1. slab model of the tetragonal HfO<sub>2</sub> (001) surface (P42/nmc, free-standing, 4 cation layers), Miller indices referred to a 3.6 × 3.6 × 5.2 Å cell, clean surface: one-shot HSE06 on r²SCAN+rVV10 orbitals and geometries (remark: not checked against measurements) bulk energy of the parent phase with respect to monoclinic P21/c bulk 155.5 meV per cation
2. substrate-free Hf<sub>0.5</sub>Zr<sub>0.5</sub>O<sub>2</sub> film 6 cation layers thick, cut parallel to the (010) plane of the non-polar Pbcn crystal, indexed with a = 4.9 Å, b = 5.7 Å, c = 5.2 Å, alternating Hf/Zr layers, coverage of 2 H<sub>2</sub>O per 26 Å² surface cell on each side: PBEsol on r²SCAN+rVV10 geometries (remark: not checked against measurements) bulk energy of the parent phase with respect to monoclinic P21/c bulk 146.2 meV per cation
3. c-ZrO<sub>2</sub> (110) slab in vacuum (Fm-3m, 12 cation layers), no adsorbates, symmetry imposed: PBEsol on r²SCAN+rVV10 geometries (remark: not checked against measurements) bulk energy of the parent phase with respect to monoclinic P21/c bulk 143.3 meV per cation